{"formula": "triclinic AsOF", "sg": "P-1", "case": "2 GPa", "xc": "HSE06+D3", "volume [Å³ per atom]": 14}
{"formula": "Ta3TiV2C6", "sg": "P4mm", "xc": "r2SCAN meta-GGA", "volume [Å³ per atom]": 10}